Computed values

Within GGA-PBEsol, InGaS2Se (Cm) is found to have a bulk modulus K of 29 GPa.

tetragonal Pd7Pb (No. 139) was studied in GGA-PBEsol, where its bulk modulus K equals 181 GPa.

Within PBEsol+D3, trigonal RbLiTeBr6 (No. 149) (remark: doubtful: it relaxed to a cell whose proportions differ from the given one's by over 8%) is found to have a bulk modulus K of 17 GPa.

Within MACE-MPA-0 (machine-learned potential), tetragonal HfGeN2O (No. 107) is found to have a bulk modulus K of 136 GPa.